Formula  Space group  System  Method  Density of states within about 0.2 eV of the Fermi level [states/eV per atom]
Au3Cu3Sn2  P-6m2  +2% biaxial strain in the (0001) plane  DFT (LDA)  0.288